DFT results

transition-state theory on rev-vdW-DF2//r2SCAN+rVV10 predicts that the reaction O-H* + GaMe3 → O-GaMe2* + CH4 (GaMe3 = trimethylgallium) at a full inhibitor layer of aniline (bound by aniline + OH* → C6H6N* + H2O; 4.5 per nm²), less one molecule per cell, on non-crystalline Al2O3 with 7.2 surface OH groups per square nanometer (10 Pa gas pressure, 1.11 nm² cell) (remark: not checked against measurements; a higher saddle may lie on the way; one patch of a glass that a learned potential made; the slab has a lower form; with estimated vibrations) has a log10 of the net turnover frequency in s⁻¹ at 150 °C, neglecting competing reactions of -9.5, a log10 of the net turnover frequency in s⁻¹ at 250 °C, neglecting competing reactions of -8.3 and a log10 of the net turnover frequency in s⁻¹ at 350 °C, neglecting competing reactions of -7.5. ωB97M-V/SMD//B3LYP-D4 with 12 explicit outer waters plus a DLPNO-CCSD(T) correction found without them gives the equilibrium [Ge(C2H4NO2)(OH)4]⁻(aq) + H2O ⇌ [Ge(C2H4NO2)(OH)5]²⁻(aq) + H⁺(aq) (ligand, in any protonation state: glycinate) (remark: the same calculation in ωB97M-V/SMD missed its lab check; the method's mean absolute error on like measurements is 1.9 log units) a pKa (25 °C) of 16.1. r2SCAN-D4//ωB97X-D3(BJ) gives dissociative electron ionisation of an isolated MoOCl(OH) molecule giving neutral MoO(OH), Cl⁺ and 2 outgoing electrons (remark: not checked against measurements) a reaction threshold energy from thermochemistry at 0 K of 17.39 eV. DFT-r2SCAN gives tetragonal HfO2:Si (P42/nmc, Si at 6.25% of cations) (+2% biaxial strain relative to the polar phase's (001) plane, lowest-energy orientation for this phase, one Hf30Si2O64 SQS cell) (remark: not checked against measurements; the tetragonal cell is distorted, and is tetragonal only on average) a calculated bandgap (counting any defect levels) of 4.9 eV. r2SCAN+rVV10 gives an F atom (bonded to Al) of intact adsorbed AlF3 on pristine Cu(111) (surface coverage 1.14 nm⁻²) a fluorine–aluminum bond length of 1.65 Å and a perpendicular height above the outermost heavy atom of the adsorbate-free substrate of 3.2 Å. r2SCAN ΔSCF on r2SCAN+rVV10 geometries predicts that a surface Ru atom (bonded to 9 Ru, and to O of the adsorbate; level with the adsorbate-free surface's top heavy atom) beside reacted WOCl4 (split into Cl3OW (on Ru) and Cl (on Ru)) on pristine Ru(0001) (surface coverage 0.99 nm⁻²) (remark: its lab check passed, but had no case like this; other products may be lower) has a Ru 3d5/2 core-level binding energy (CLBE, Fermi-level reference, aligned to one measured peak) of 279.92 eV, a Ru 3d5/2 core-level shift with respect to the substrate line of -0.07 eV, a ΔBE_initial(Ru 3d5/2) vs. substrate peak of -0.03 eV and a final-state component of the Ru 3d5/2 CLS (referenced to the substrate line) of -0.04 eV. harmonic transition-state theory on optB88-vdW//rev-vdW-DF2 predicts that dissociation of adsorbed CHC into C2* and H* on Al-terminated RuAl(100) (remark: the same calculation in rev-vdW-DF2 missed its lab check on barriers) has a log10 kf(200 °C) in s⁻¹ of 7.1, a log10 kf(300 °C) in s⁻¹ of 8.1, a log10 kf(400 °C) in s⁻¹ of 8.8 and a 300 °C reverse rate constant per site at unit coverages, log10(k/s⁻¹) of 8.7. r2SCAN-D4/SMD//B3LYP-D4 predicts that Si–N bond cleavage by H2O, aided by H2PO4⁻(aq), in the Si(NH2)2F-NHSiH3 cluster model of silicon nitride (1 M etchant, 3 more waters treated explicitly, associative channel, distinct from the lowest-lying path found) (remark: this method missed its lab check; ωB97M-V's Si-N barriers are far below those from measured etch rates) has a free energy of activation ΔG_act (25 °C, max. rise from reactants or any prior minimum) of 40.4 kJ/mol. rev-vdW-DF2//r2SCAN+rVV10 gives the reaction Cl* + Si2H6 → H* + SiH2(SiH3)Cl on Si0.5Ge0.5(100)-2×1 surface with one chlorine atom bonded to each end of every dimer (supercell area of 1.22 nm²) (remark: r2SCAN+rVV10 missed its lab check on barriers; a lower path may exist; one random arrangement of the alloy) a transition-state energy relative to the separated reactants of 1.10 eV. PBEsol on HSE06 geometries gives interstitial F next to interstitial H in wurtzite GaN (P63mc) (charge +1, spin 1/2, about C1 symmetry, nucleus: Ga with 4 N at 1.89 to 1.94 Å, 1.89 Å from the atom with the most spin) (remark: a lower, rearranged state exists; the isotropic part lacks core polarization) a ⁶⁹Ga isotropic hyperfine coupling of -69.1 MHz and an anisotropic part (A∥ − a_iso)/2 of the ⁶⁹Ga hyperfine interaction of -2.55 MHz. ωB97M-V//ωB97X-D3(BJ) gives the gas-phase ion-pair formation e⁻ + PtCp(OH) → PtCp⁺ + OH⁻ + e⁻ (remark: not checked against measurements; a ground state's spin is unsure) a reaction threshold energy from thermochemistry at 0 K of 9.06 eV. LAK on r2SCAN geometries gives a Zn atom (bonded to 5 O at 1.93 to 2.21 Å) in amorphous indium gallium zinc oxide with an atomic ratio of In:Ga:Zn = 2:2:1 (pristine, quenched model 4) (remark: such values missed their lab check; a learned potential made the glass) a ⁶⁷Zn NQCC (C_Q) of -19.5 MHz. PW6B95-D3(BJ)//ωB97X-D3(BJ) predicts that the gas-phase abstraction MoO2Cl2 + H → MoO2Cl + HCl (remark: the same calculation in ωB97M-V missed its lab check on transition metals' reaction enthalpies) has a reaction enthalpy ΔHr (298 K) of -19.0 kJ/mol. DFT-r2SCAN predicts that an O vacancy (charge +1; the missing O was bonded to 2 In and 2 Zn; nearest metals In at 1.8 Å, Zn at 2.3 Å, Zn at 2.6 Å, In at 2.6 Å and Zn at 3.3 Å) in amorphous In-Zn oxide (In:Zn = 2:1) (remark: not checked against measurements; a learned potential made the glass; it may ionize in a larger cell; this form is never the stable one in HSE06) has an rms EPR linewidth ΔB_rms (whole pattern, In, Ga and H hyperfine structure) of 422.8 mT, a standard deviation of the full EPR spectrum due to In, Ga and H hyperfine splittings excluding the largest-contributing nucleus of 15.5 mT and a normalized participation ratio of the spin density (~170-atom cell) of 0.044. LC-ωPBE-D3(BJ)/SMD//B3LYP-D4 with no outer waters gives the aqueous complexation reaction [Ru(H2O)6]³⁺ + C3H6NO3⁻ = [Ru(C3H6NO3)(H2O)4]²⁺ + 2 H2O (ligand, in any protonation state: L-serinate) (remark: the same calculation in ωB97M-V/SMD missed its lab check; the method's mean absolute error on like measurements is 8.8 log units) a log stability constant (log₁₀ K) at 25 °C of 31.5. RPBE gives the hop of a host Al atom into an adjacent Al vacancy in Al3Zr (I4/mmm, no. 139) (Al(4c) → Al(4c) jump between equivalent sites, d = 2.83 Å, fractional displacement (-0.5, -0.5, 0), D0_23 structure) (remark: not checked against measurements) an energy barrier Eb of 0.80 eV. PBE0-D3(BJ) gives the gas-phase reaction Ni(tmeda)Cl2 → Ni(CH3N(CH2)CH2CH2N(CH3)CH3)Cl + HCl (tmeda: tetramethylethylenediamine) (remark: the same calculation in ωB97M-V missed its lab check on main-group barriers; the saddle lies below the separated products; a bond opens before this saddle, over an unknown barrier) an activation enthalpy at 298 K (one step) of 200.1 kJ/mol and a ΔS‡(298 K, 1 bar), single step of 1 J/(mol K). r2SCAN+rVV10 gives the reaction O-[C5H13O2Si]* + MoOCl4 → O-MoOCl3* + [C5H13O2Si]Cl at a full inhibitor layer of trimethoxy(propyl)silane (bound by Si(nPr)(OMe)3 + H* → SiC5H13O2* + CH4O; 2.8 per nm²) on non-crystalline SiO2 with 4.1 surface OH groups per square nanometer (supercell area of 1.45 nm²) (remark: not checked against measurements; one patch of a glass that a learned potential made; the slab has a lower form) a transition-state energy relative to the separated reactants of 1.44 eV, an activation barrier relative to the adsorbed state of 1.97 eV, an E(adsorbed products) − E(separated reactants) of 0.09 eV and a reaction energy from the separated reactants to the separated products of 0.91 eV. r2SCAN+rVV10 gives the reaction O-H* + HfCp2Cl2 → O-Hf(C5H5)Cl2* + CpH (HfCp2Cl2 = dichlorobis(cyclopentadienyl)hafnium) on amorphous WO3 with 4.1 OH per nm² (a model of tungsten's native oxide) (1.46 nm² cell) (remark: this method missed its lab check on barriers; a lower path may exist; one patch of a glass that a learned potential made) an activation barrier relative to the adsorbed state of 1.29 eV and a transition-state energy relative to the separated reactants of 0.28 eV. HSE06-D3(BJ)//r2SCAN+rVV10 gives the reaction In* + 3 F* + 2 HI(g) → In vacancy + InFI2(g) + 2 HF(g) at a top In atom (originally bonded to 6 F) on InF3(01-12) surface (cell area 1.17 nm²) (remark: r2SCAN+rVV10 missed its lab check on which materials etch) an energy change of the overall reaction per etched atom of 2.63 eV. rev-vdW-DF2 predicts that the reaction TiCp2* → Ti(cyclo[CCHCHCHCH])(Cp)* + H* on Si-terminated C54-TiSi2(111) (remark: this method missed its lab check) has an Ea from the adsorbed reactant of 0.43 eV. scalar-relativistic r2SCAN gives the isolated neutral Y–La diatomic system (interaction energy as a fraction of the bare internuclear repulsion, lowest state identified) (remark: not checked against measurements; r2SCAN's free La atom has a configuration that isn't the lowest in CCSD(T)) a screening function χ at an internuclear separation of 1.1 Å of 0.00615, a screening function χ at an internuclear separation of 1.2 Å of 0.00453, a screening function χ at an internuclear separation of 1.3 Å of 0.00333, a screening function χ at an internuclear separation of 1.4 Å of 0.00241, a screening function χ at an internuclear separation of 1.5 Å of 0.00172 and a screening function χ at an internuclear separation of 1.6 Å of 0.00121. vdW-DF2 predicts that trisilylamine adsorbed on bare CoSi2(111), ending in a Si-Co-Si trilayer (coverage 0.91 per nm², reacted: split into Si3NH7 (on Co and Si), H (on Co) and H (on Co and Si), 2 Si-H bonds opened) (remark: not checked against measurements; other products may be lower) has an adsorption energy of the reacted state relative to the gas-phase molecule (negative if exothermic) of -0.85 eV. rev-vdW-DF2 gives the reaction 1.321 NbSi2(s) + NbI5(g) → 0.4643 Nb5Si3(s) + 5/4 SiI4(g) (remark: this method missed its lab check, putting depositions too far uphill) an E_elec(products) − E_elec(reactants) of -0.12 eV, a reaction Gibbs energy at 200 °C with all gaseous species at partial pressures of 1 bar of -0.29 eV, a reaction Gibbs energy at 300 °C with all gaseous species at partial pressures of 1 bar of -0.32 eV and a reaction Gibbs energy at 400 °C with all gaseous species at partial pressures of 1 bar of -0.35 eV.